Crystal; Space group; Functional; Incompressibility [GPa]
FePd4Pt4; I4/mmm; DFT (r2SCAN); 219
CuAuS; Cmcm; DFT (r2SCAN); 69
Pt3Ag2; R-3m; DFT (r2SCAN); 196
In3PTe3; Pmn21; r2SCAN+rVV10; 35